DFT results

Task: estimate the HSE result for orthorhombic Ca3MgSn2 (No. 72).
Answer: theoretical VBM–CBM gap 0.50 eV

Task: estimate the r²SCAN result for orthorhombic Rh5Ga3 (No. 65).
Answer: theoretical VBM–CBM gap 0.00 eV

Task: estimate the HSE result for Mg6ZnFeO8 (Cmmm).
Answer: theoretical VBM–CBM gap 2.97 eV

Task: estimate the HSE result for monoclinic Mg(HSeO3)2·4H2O (No. 15).
Answer: theoretical VBM–CBM gap 6.52 eV

Task: estimate the HSE result for cubic Fr2SiF6 (No. 225).
Answer: theoretical VBM–CBM gap 8.70 eV

Q: What does HSE give for orthorhombic TbTmS2Br2 (No. 25) (remark: 4f levels left out)?
A: The theoretical VBM–CBM gap is 3.75 eV.

Task: estimate the HSE result for cubic HfTcPtAl (No. 216).
Answer: theoretical VBM–CBM gap 0.50 eV

Q: What does HSE give for orthorhombic PdGeS (No. 29)?
A: The theoretical VBM–CBM gap is 0.47 eV.